HfPt<sub>2</sub>Se<sub>5</sub>Te (Cm), (010)-oriented surface, 3.8 Å film by PBEsol → conduction band minimum below the vacuum level 4.93 eV
skippenite (Bi<sub>2</sub>Se<sub>2</sub>Te) (R-3m), two-dimensional structure, 1 layer by HSE06@PBE → conduction band minimum below the vacuum level 4.50 eV
TiGeO<sub>4</sub> (Cmmm), (010)-oriented surface, 9.6 Å film by PW91 → conduction band minimum below the vacuum level 6.80 eV
chalcopyrite ZnSiAs<sub>2</sub>, (110)-oriented surface, 7.9 Å film by PBE → conduction band minimum below the vacuum level 4.44 eV
alpha-MoO<sub>3</sub> (Pnma), two-dimensional structure, 2 layers by LDA → conduction band minimum below the vacuum level 7.09 eV [experiment: MoO3 (Pnma): electron affinity = 6.4 eV]
ordered MgSe<sub>0.75</sub>Te<sub>0.25</sub> (Cm), (010)-oriented surface, 10.8 Å film by HSE06+D3(BJ) → conduction band minimum below the vacuum level 3.13 eV
MgZnCl4 (C2/m), sheet, 1 layer by LDA → conduction band minimum below the vacuum level 3.76 eV
ilmenite CdSnO<sub>3</sub> (R-3), (11-20)-oriented surface, 11.0 Å film by r2SCAN+D3(BJ) → conduction band minimum below the vacuum level 5.43 eV